With r2SCAN+rVV10, we obtain for the etch step *Zr + *OH + HF(g) + H2O(g) → *Zr-F + H2O(g) + H2O(g) (HF turning OH into H2O, with H2O as the proton's relay) on hydroxylated monoclinic ZrO2(-111), with 2.3 terminal OH, 2.3 bridging OH and 2.3 H2O per nm² (1.33 nm² cell) an interatomic distance between the newly bonded Zr and F atoms in the product of 1.99 Å.